Formula	Space group	Method	Formation energy from the elements [eV atom⁻¹]
TaW₅Si₂	Pmma	DFT (r2SCAN)	-0.1